DFT results

| crystal | symmetry | case | theory | result |
|---|---|---|---|---|
| BeCd₃TeSe₃ | R3m | - | HSE | atomic volume 27.0 Å³ per atom |
| CuAgHgSnS4 | I-4 | +0.75% biaxial strain in the (001) plane | r²SCAN | atomic volume 23.0 Å³ per atom |
| TaRuNiZn | F-43m | - | LDA | atomic volume 13.4 Å³ per atom |
| LiCa₄Al₃N₆ | Im3̄m | - | SevenNet-0 (machine-learned potential) | vL (polycrystal) 4.990 km s⁻¹; transverse acoustic velocity vT in polycrystalline form 2.525 km s⁻¹; Debye temperature ΘD from the average sound velocity 333.9 K |